How well do first-principles methods describe LiSrAlF6 (LiSAF)?

Density. Experiment gives 3.45 g/cm³ (trigonal, 300 K). Calculations give 3.38 g/cm³ with HSE06, 3.28 g/cm³ with PBE, 3.48 g/cm³ with r2SCAN+rVV10 and 3.43 g/cm³ with r²SCAN.

Lattice constant c. In the lab it is 10.21 Å (LiCaAlF6 type). Calculations give 10.26 Å with vdW-DF3-opt2, 10.11 Å with LDA, 10.24 Å with PBEsol, 10.39 Å with BEEF-vdW, 10.42 Å with BLYP, 10.31 Å with rVV10, 10.29 Å with HSE06, 10.27 Å with optB88-vdW, 10.32 Å with revPBE+D3, 10.28 Å with rev-vdW-DF2, 10.25 Å with r2SCAN0, 10.35 Å with PBE, 10.29 Å with PBE0 and 10.29 Å with r²SCAN.

Band gap. Experiment gives 10.4 eV (optical gap, optical absorption edge). Calculations give 9.86 eV with HSE06+D3, 9.44 eV with r2SCANh, 7.33 eV with PBE, 11.50 eV with TASK, 11.08 eV with r2SCAN0, 7.35 eV with RPBE, 13.78 eV with DD-r2SCANH with spin-orbit coupling, 8.35 eV with r²SCAN, 7.52 eV with LDA, 10.46 eV with PBE0, 7.43 eV with PBEsol, 9.75 eV with HSE06, 7.47 eV with optB88-vdW and 7.34 eV with vdW-DF3-opt2.